substitutional F at the O site in amorphous InGaZnO4, in place of an O atom that had three In nearest neighbors at 2.05, 2.06 and 2.12 Å | HSE06 hybrid DFT (remark: a learned potential made the glass; not checked against measurements; one site in one model) | Fermi level, counted upwards from the conduction band minimum, at which the ion takes two electrons and parts into a neutral O vacancy and a distant ion (charge +1): 0.40 eV
O-site Cl in amorphous Ga-Zn mixed oxide ([Ga]:[Zn] = 5:1), in place of an O atom that had three Ga nearest neighbors at 1.83, 1.84 and 1.92 Å | HSE06 (relaxed in HSE06) (remark: a learned potential made the glass; not checked against measurements; one site in one model) | Fermi level, counted upwards from the conduction band minimum, at which the ion takes two electrons and parts into a neutral O vacancy and a distant ion (charge +1): -0.67 eV
chlorine substituting for oxygen in amorphous indium gallium zinc oxide (In:Ga:Zn = 1:3:2), first coordination shell of the O site before defect formation: Ga 1.84 Å, Zn 1.98 Å, Ga 2.01 Å, Zn 2.16 Å | HSE06 (relaxed in HSE06) (remark: a learned potential made the glass; not checked against measurements; one site in one model; a lower form of another sort isn't counted) | Fermi level, counted upwards from the conduction band minimum, at which the ion takes two electrons and parts into a neutral O vacancy and a distant ion (charge +1): -0.01 eV